{"formula": "C15H14O2S", "sg": "P-1", "xc": "r2SCAN+rVV10", "electron mass (at 3° from [110]) [m_e]": 2.8, "electron mass (at 7° from [011]) [m_e]": 13}
{"formula": "PbCd2F6", "sg": "C2/m", "xc": "DFT-r2SCAN", "electron mass (at 4° from a) [m_e]": 0.68, "electron mass (along b) [m_e]": 0.81, "electron mass (at 4° from the normal to the ab plane) [m_e]": 0.85}
{"formula": "Sr3Sn2VO9", "sg": "C2/m", "xc": "r2SCAN+U", "electron mass (along a) [m_e]": 2.3, "electron mass (along b) [m_e]": 6.7, "electron mass (along c) [m_e]": 31}
{"formula": "lead chloroplatinate", "sg": "R-3m", "xc": "r2SCAN+rVV10", "electron mass (in the ab plane) [m_e]": 0.50, "electron mass (along c) [m_e]": 0.40}
{"formula": "LiBaCeO3", "sg": "Cmcm", "xc": "r2SCAN+U", "electron mass (along a) [m_e]": 0.42, "electron mass (along b) [m_e]": 0.70, "electron mass (along c) [m_e]": 0.96}
{"formula": "Li2SrZrCl8", "sg": "P-1", "xc": "r2SCAN+rVV10", "electron mass (along c) [m_e]": 1.6, "electron mass (at 14° from the normal to the ac plane) [m_e]": 4.3}
{"formula": "yttrium(III) fluoride", "sg": "P-3c1", "xc": "DFT-r2SCAN", "electron mass (in the ab plane) [m_e]": 14, "electron mass (along c) [m_e]": 4.3}
{"formula": "C5H5NS", "sg": "P21/c", "xc": "r2SCAN+rVV10", "electron mass (along c) [m_e]": 1.6, "electron mass (along b) [m_e]": 3.4, "electron mass (along a) [m_e]": 21}
{"formula": "Na2MnCl6", "sg": "R-3", "xc": "r2SCAN+U+rVV10", "electron mass (in the ab plane) [m_e]": 2.6, "electron mass (along c) [m_e]": 1.4}
{"formula": "CaFe3O5", "sg": "Cmcm", "xc": "r2SCAN+U", "electron mass (along a) [m_e]": 6.7, "electron mass (along c) [m_e]": 36, "electron mass (along b) [m_e]": 46}
{"formula": "Rb2PbCeS4", "sg": "P2/m", "xc": "r2SCAN+rVV10", "electron mass (along b) [m_e]": 6.5}
{"formula": "Mn2(CO3)3", "sg": "P1", "xc": "r2SCAN+U", "electron mass (at 11° from [1−11]) [m_e]": 2.1, "electron mass (at 22° from the normal to the ac plane) [m_e]": 2.7, "electron mass (at 15° from [10−1]) [m_e]": 3.4}